Simulation summary

tetragonal Mo7Al (space group P4/mmm, tetragonal) by AM05 → average volume per atom 15 Å³ per atom
monoclinic In3Al2GaP5Bi (space group Cm, monoclinic) by DFT-PBEsol → average volume per atom 24 Å³ per atom
rhombohedral Ag3Na3SbAs (space group R3m, rhombohedral) by DFT-HSE06 → average volume per atom 25 Å³ per atom
monoclinic HgMg2S3 (space group Cc, monoclinic) by PBEsol+D3 → average volume per atom 23 Å³ per atom